Relaxed structures from a DFT study of W on Al's site in Ga3AlP4 (P-43m)

They can include metastable forms and reference structures, such as a clean host or a free molecule. Learned potentials proposed many of the starting structures, and made any amorphous part.

A periodic cell (Al5Ga18P24W, net moment 1 μB), relaxed in DD-RSH-CAM:
48
Lattice="-5.4595 -5.4595 5.4595 -5.4595 5.4595 5.4595 -5.4595 0 -10.9189" pbc="T T T"
Ga -8.194 0.017 -8.183
P -6.804 1.361 -6.826
Ga -8.177 -2.709 -5.464
Al -5.448 0.005 -5.461
Ga -8.185 2.715 -5.465
P -9.564 -4.094 -4.109
P -6.813 -1.346 -4.101
P -9.556 1.356 -4.097
Ga -10.917 -2.71 -2.724
Ga -5.461 -2.725 -2.735
Ga -8.188 0.002 -2.727
Ga -2.737 -0.012 -2.731
Ga -10.916 2.717 -2.723
P -6.829 -4.091 -1.368
P -4.099 -1.37 -1.358
P -9.558 -1.348 -1.351
P -12.285 1.359 -1.353
P -6.82 1.367 -1.363
P -9.557 4.099 -1.365
Ga -8.19 -2.726 -0.002
Al -10.923 0.005 0.008
Al -5.458 0.004 -0.01
W -0.003 0 0.002
Ga -8.189 2.736 -0.002
P -6.822 -1.349 1.348
P -9.552 -4.092 1.365
P -12.281 -1.369 1.356
P -9.558 1.369 1.36
P -4.096 1.36 1.351
P -6.822 4.101 1.364
Ga -10.919 -2.725 2.731
Ga -5.461 -2.709 2.721
Ga -13.644 -0.014 2.728
Ga -8.192 0.002 2.725
Ga -5.464 2.718 2.722
P -6.816 -4.094 4.106
P -4.097 -1.352 4.096
P -9.567 -1.345 4.097
P -6.824 1.356 4.096
P -4.106 4.099 4.103
Ga -8.203 -2.71 5.458
Al -10.933 0.005 5.458
Al -5.461 0.005 5.459
Ga -8.197 2.712 5.462
P -6.825 -1.353 6.821
P -9.578 1.359 6.825
P -6.819 4.095 6.818
Ga -8.186 0.017 8.179

A periodic cell (Al5Ga18P24W, charge -3), relaxed in DD-RSH-CAM with forces of up to 0.20 eV/Å left:
48
Lattice="-5.4595 -5.4595 5.4595 -5.4595 5.4595 5.4595 -5.4595 0 -10.9189" pbc="T T T"
P -6.8 1.339 -6.853
Al -5.445 0 -5.471
Ga -8.184 2.705 -5.512
Ga -8.237 -2.759 -5.428
P -9.628 -4.194 -4.193
P -6.823 -1.333 -4.119
P -9.571 1.369 -4.111
Ga -10.88 -2.774 -2.795
Ga -5.476 -2.696 -2.736
Ga -8.207 0.005 -2.744
Ga -2.721 0.028 -2.705
Ga -10.965 2.71 -2.727
P -6.843 -4.088 -1.371
P -4.102 -1.374 -1.358
P -9.587 -1.345 -1.368
P -6.825 1.373 -1.386
P -9.566 4.093 -1.387
P -12.305 1.343 -1.338
Ga -8.194 -2.677 -0.014
Al -10.931 -0.006 0.012
Al -5.47 -0.002 -0.029
Ga -8.199 2.748 -0.011
P -9.545 -4.085 1.345
P -12.295 -1.376 1.347
P -6.808 -1.344 1.346
P -4.103 1.35 1.326
P -1.444 -1.38 1.406
P -9.569 1.371 1.362
P -6.84 4.094 1.37
Ga -10.916 -2.7 2.714
Ga -13.676 0.023 2.688
Ga -8.187 0.005 2.72
Ga -2.766 0.002 2.736
Ga -5.431 2.723 2.72
Ga -5.511 -2.772 2.773
P -4.125 -1.381 4.109
P -9.568 -1.336 4.097
P -6.828 1.368 4.096
P -6.756 -4.194 4.169
Ga -8.157 -2.763 5.405
Al -10.954 -0.008 5.453
Al -5.469 -0.022 5.451
Ga -8.224 2.693 5.489
W -5.486 5.286 5.472
P -6.809 -1.386 6.789
P -9.603 1.331 6.84
Ga -8.174 -0.007 8.164
P -9.517 -1.346 9.518

A periodic cell (Al5Ga18P24W, charge -1, net moment 2 μB), relaxed in DD-RSH-CAM:
48
Lattice="-5.4595 -5.4595 5.4595 -5.4595 5.4595 5.4595 -5.4595 0 -10.9189" pbc="T T T"
P -6.798 1.357 -6.837
Ga -8.19 -2.726 -5.451
Al -5.442 0.014 -5.465
Ga -8.18 2.727 -5.494
W -10.942 5.377 -5.433
P -9.57 -4.124 -4.146
P -6.811 -1.331 -4.108
P -9.56 1.377 -4.108
Ga -10.895 -2.74 -2.758
Ga -5.466 -2.71 -2.735
Ga -8.193 0.017 -2.74
Ga -2.723 0.005 -2.715
Ga -10.938 2.724 -2.723
P -6.833 -4.086 -1.371
P -4.101 -1.365 -1.357
P -14.982 -1.323 -1.383
P -9.561 -1.344 -1.363
P -6.818 1.374 -1.368
P -9.557 4.1 -1.37
P -12.285 1.352 -1.348
Ga -8.187 -2.705 -0.005
Al -10.921 0.003 0.007
Al -5.459 0.009 -0.007
Ga -8.19 2.74 -0.002
P -4.098 1.364 1.348
P -9.542 -4.085 1.364
P -12.279 -1.368 1.357
P -1.432 -1.367 1.412
P -6.816 -1.343 1.355
P -9.56 1.372 1.364
P -6.827 4.099 1.368
Ga -10.911 -2.713 2.729
Ga -5.476 -2.737 2.748
Ga -13.655 0.002 2.711
Ga -8.183 0.016 2.733
Ga -5.436 2.74 2.732
Ga -2.76 0.015 2.753
P -6.79 -4.128 4.131
P -4.112 -1.361 4.114
P -9.563 -1.336 4.101
P -6.818 1.377 4.102
Ga -8.18 -2.732 5.438
Al -10.939 0.007 5.46
Al -5.462 -0.002 5.459
Ga -8.214 2.711 5.482
P -6.806 -1.365 6.802
P -9.585 1.345 6.836
Ga -8.164 0.003 8.165

A periodic cell (Al5Ga18P24W, charge -1), relaxed in DD-RSH-CAM with forces of up to 0.24 eV/Å left:
48
Lattice="-5.4595 -5.4595 5.4595 -5.4595 5.4595 5.4595 -5.4595 0 -10.9189" pbc="T T T"
P -6.812 1.364 -6.831
Ga -8.195 -2.727 -5.451
Al -5.453 0.006 -5.475
Ga -8.192 2.729 -5.483
P -9.583 -4.116 -4.127
P -6.809 -1.347 -4.107
P -9.558 1.364 -4.101
P -4.097 1.36 -4.106
Ga -10.903 -2.725 -2.741
Ga -5.462 -2.722 -2.728
Ga -8.189 0.006 -2.737
Ga -2.722 0.014 -2.724
Ga -10.936 2.729 -2.734
P -4.096 -1.363 -1.364
P -9.56 -1.343 -1.351
P -12.282 1.359 -1.354
P -6.817 1.365 -1.365
P -9.554 4.098 -1.368
Ga -8.19 -2.722 -0.004
Al -10.929 0.005 0.009
Al -5.452 0.004 -0.009
Ga -8.189 2.738 -0.002
P -6.821 -1.346 1.348
P -12.283 -1.365 1.363
P -1.363 -1.346 1.358
P -9.56 1.366 1.362
P -4.099 1.36 1.353
P -6.825 4.099 1.364
Ga -10.916 -2.723 2.724
Ga -5.476 -2.726 2.738
Ga -13.657 0.013 2.718
Ga -8.19 0.006 2.734
Ga -2.737 -0.004 2.733
Ga -5.444 2.732 2.734
P -6.798 -4.116 4.124
P -4.107 -1.356 4.106
P -9.57 -1.347 4.103
P -12.284 1.361 4.1
P -6.823 1.364 4.1
Ga -8.184 -2.727 5.447
Al -10.927 0.007 5.471
Al -5.461 0.003 5.459
Ga -8.192 2.727 5.479
W -5.465 5.439 5.463
P -6.813 -1.357 6.811
P -9.569 1.362 6.83
Ga -8.184 -0.006 8.183
P -9.564 -1.338 9.565

A periodic cell (Al5Ga18P24W, charge -2, net moment 3 μB), relaxed in DD-RSH-CAM:
48
Lattice="-5.4595 -5.4595 5.4595 -5.4595 5.4595 5.4595 -5.4595 0 -10.9189" pbc="T T T"
P -6.831 1.337 -6.852
Al -5.473 0.004 -5.489
Ga -8.202 2.735 -5.508
Ga -8.212 -2.772 -5.44
P -9.541 -4.178 -4.095
P -6.826 -1.348 -4.116
P -9.576 1.367 -4.12
Ga -10.89 -2.776 -2.759
Ga -8.207 0.011 -2.755
Ga -2.759 -0.011 -2.764
Ga -5.475 -2.72 -2.735
Ga -10.96 2.723 -2.735
P -4.105 -1.373 -1.368
P -9.568 -1.349 -1.371
P -12.296 1.327 -1.355
P -6.826 1.362 -1.376
P -9.57 4.085 -1.371
P -6.815 -4.087 -1.34
Ga -8.197 -2.707 -0.009
Al -10.935 -0.01 0.002
Al -5.463 0 -0.017
W -0.038 -0.014 -0.005
Ga -8.201 2.726 -0.01
P -9.583 -4.088 1.324
P -6.827 -1.341 1.347
P -4.103 1.343 1.343
P -12.29 -1.376 1.355
P -1.393 -1.353 1.384
P -9.573 1.361 1.359
P -6.829 4.081 1.355
Ga -5.493 -2.764 2.727
Ga -10.922 -2.723 2.717
Ga -13.638 -0.01 2.743
Ga -8.189 0.014 2.734
Ga -2.764 -0.036 2.73
Ga -5.431 2.738 2.735
P -6.856 -4.151 4.049
P -4.123 -1.4 4.106
P -9.573 -1.345 4.095
P -6.822 1.367 4.104
Ga -8.187 -2.762 5.418
Al -10.929 0.002 5.473
Al -5.469 -0.03 5.452
Ga -8.2 2.728 5.489
P -6.81 -1.403 6.794
P -9.565 1.33 6.834
Ga -8.173 -0.044 8.172
P -9.555 -1.32 9.549

A periodic cell (Al5Ga18P24W, charge -2, net moment 1 μB), relaxed in DD-RSH-CAM with forces of up to 0.12 eV/Å left:
48
Lattice="-5.4595 -5.4595 5.4595 -5.4595 5.4595 5.4595 -5.4595 0 -10.9189" pbc="T T T"
P -6.815 1.343 -6.849
Al -5.459 -0.003 -5.479
Ga -8.19 2.712 -5.501
Ga -8.22 -2.753 -5.443
P -9.602 -4.16 -4.153
P -6.824 -1.345 -4.115
P -9.57 1.36 -4.112
P -4.103 1.361 -4.119
Ga -10.896 -2.757 -2.77
Ga -5.476 -2.717 -2.736
Ga -8.2 0.007 -2.744
Ga -2.731 0.015 -2.727
Ga -10.955 2.714 -2.731
P -6.834 -4.099 -1.363
P -4.106 -1.373 -1.37
P -9.571 -1.349 -1.366
P -12.298 1.342 -1.351
P -6.82 1.361 -1.372
P -9.563 4.09 -1.375
Ga -8.197 -2.709 -0.011
Al -10.935 -0.01 0.002
Al -5.462 -0.007 -0.016
Ga -8.199 2.733 -0.01
P -6.824 -1.349 1.346
P -4.103 1.348 1.338
P -12.29 -1.376 1.355
P -1.408 -1.37 1.381
P -9.576 1.361 1.354
P -6.837 4.09 1.358
Ga -5.495 -2.756 2.749
Ga -10.92 -2.72 2.717
Ga -13.666 0.012 2.707
Ga -8.196 0.006 2.723
Ga -2.758 -0.017 2.731
Ga -5.443 2.721 2.721
P -6.791 -4.158 4.13
P -4.123 -1.377 4.107
P -9.573 -1.345 4.095
P -6.831 1.361 4.096
Ga -8.176 -2.753 5.42
Al -10.941 -0.005 5.461
Al -5.471 -0.018 5.451
Ga -8.215 2.708 5.483
W -5.479 5.367 5.46
P -6.814 -1.381 6.793
P -9.585 1.338 6.834
Ga -8.18 -0.021 8.17
P -9.54 -1.351 9.533

A periodic cell (Al5Ga18P24W, net moment 1 μB), relaxed in DD-RSH-CAM:
48
Lattice="-5.4595 -5.4595 5.4595 -5.4595 5.4595 5.4595 -5.4595 0 -10.9189" pbc="T T T"
P -6.812 1.363 -6.825
Ga -8.18 -2.727 -5.466
Al -5.452 0.009 -5.458
Ga -8.17 2.734 -5.464
P -9.565 -4.117 -4.135
P -6.819 -1.347 -4.104
P -9.562 1.384 -4.106
Ga -10.912 -2.739 -2.746
Ga -5.464 -2.72 -2.736
Ga -8.193 0.013 -2.74
Ga -2.736 0.002 -2.73
Ga -10.917 2.738 -2.717
P -6.827 -4.088 -1.367
P -9.557 -1.356 -1.371
P -4.108 -1.354 -1.363
P -14.938 -1.332 -1.426
P -12.274 1.36 -1.361
P -6.821 1.367 -1.368
P -9.552 4.108 -1.361
Ga -8.188 -2.715 -0.004
Al -10.911 0.003 -0.001
Al -5.468 0.006 0
Ga -8.19 2.731 -0.003
P -9.551 -4.085 1.361
P -12.271 -1.356 1.361
P -6.821 -1.355 1.366
P -1.464 -1.359 1.442
P -9.557 1.367 1.364
P -4.107 1.367 1.359
P -6.83 4.106 1.359
Ga -10.914 -2.721 2.731
Ga -5.463 -2.736 2.738
Ga -13.643 0 2.725
Ga -8.185 0.012 2.735
Ga -5.46 2.746 2.72
Ga -2.791 0.024 2.785
P -6.802 -4.119 4.124
P -4.126 -1.371 4.126
P -9.558 -1.35 4.1
P -6.818 1.385 4.102
Ga -8.192 -2.731 5.457
Al -10.929 0.004 5.455
Al -5.462 0.01 5.459
Ga -8.219 2.725 5.457
W -5.474 5.347 5.476
P -6.795 -1.371 6.792
P -9.572 1.356 6.825
Ga -8.133 0.02 8.134
